Computed values

- clean Rh(111), ordered monolayer of the thiol C12H10S (R-SH → RS* + ½ H2, R = biphenyl-4-yl), 4.6 molecules/nm², 2 per cell: BEEF-vdW on rev-vdW-DF2 geometries (remark: not checked against measurements) energy of reaction per attached molecule starting from the unfunctionalised substrate and the gas (negative if downhill) -1.66 eV, work function of the surface without the monolayer 5.36 eV
- bare Ir(111), ordered monolayer of the sulfonic acid C4H10O3S (R-SO3H → RSO3* + ½ H2, R = butyl), 3.93 molecules per nm², 1 per cell: r2SCAN+rVV10 on rev-vdW-DF2 geometries (remark: not checked against measurements; a thicker slab probably binds a little more strongly) energy of reaction per attached molecule starting from the unfunctionalised substrate and the gas (negative if downhill) -1.40 eV
- bare Al(111), ordered monolayer of the amine C10H6F17N (R-NH2 → RNH2*, R = 1H,1H,2H,2H-perfluorodecyl), 2.42 molecules per nm², 1 per cell: BEEF-vdW on rev-vdW-DF2 geometries (remark: not checked against measurements; a thicker slab binds a little more weakly) energy of reaction per attached molecule starting from the unfunctionalised substrate and the gas (negative if downhill) -1.37 eV
- bare monoclinic ZrO$_{2}$($\bar{1}$11) substrate, ordered monolayer of C6H6O (R-OH → RO* + H*, R = phenyl, H* on a surface anion), 4.51 molecules/nm², 2 per cell: r2SCAN+rVV10 on rev-vdW-DF2 geometries (remark: not checked against measurements) energy of reaction per attached molecule starting from the unfunctionalised substrate and the gas (negative if downhill) -1.70 eV
- bare tetragonal SrTiO3(001), TiO2-ended, ordered monolayer of the phosphonic acid C8H19O3P (R-PO(OH)2 → RPO3H* + H*, R = octyl, H* on a surface anion), 3.3 molecules/nm², 1 per cell: rev-vdW-DF2 (remark: not checked against measurements) energy of reaction per attached molecule starting from the unfunctionalised substrate and the gas (negative if downhill) -3.68 eV, reaction energy per unit area relative to the uncoated surface and gas-phase molecules (negative = favorable) -12.2 eV/nm²
- clean rutile TiO$_{2}$ (110) surface, ordered monolayer of the phosphonic acid C12H24F3O3P (R-PO(OH)2 → RPO3H* + H*, R = 12,12,12-trifluorododecyl, H* on a surface anion), 3.92 molecules/nm², 3 per cell: r2SCAN+rVV10 on rev-vdW-DF2 geometries (remark: not checked against measurements; sensitive to the slab's thickness; not every molecule is bonded to the surface; protons moved, so the layer isn't quite the equation's product) energy of reaction per attached molecule starting from the unfunctionalised substrate and the gas (negative if downhill) -3.30 eV
- clean Ni(111), ordered monolayer of the sulfonic acid C12H26O3S (R-SO3H → RSO3* + ½ H2, R = dodecyl), 3.85 molecules/nm², 1 per cell: rev-vdW-DF2 (remark: not checked against measurements) energy of reaction per attached molecule starting from the unfunctionalised substrate and the gas (negative if downhill) -1.90 eV, reaction energy per unit area relative to the uncoated surface and gas-phase molecules (negative = favorable) -7.3 eV/nm², work function of the surface without the monolayer 5.37 eV